| Crystal | Case | Method | Mean Bader charge of Ce [e] | Mean Bader charge of Hf [e] | Mean Bader charge of Zr [e] | Mean Bader charge of O [e] |
|---|---|---|---|---|---|---|
| polar orthorhombic (Pca21) Hf0.5Zr0.5O2 with Ce on 12.5% of the cation sites | clamped to the polar phase's (111) plane at 0% biaxial strain, in its own lowest orientation, one quasi-random Hf14Zr14Ce4O64 cell | r2SCAN+rVV10 | 2.41 | 2.73 | 2.69 | -1.34 |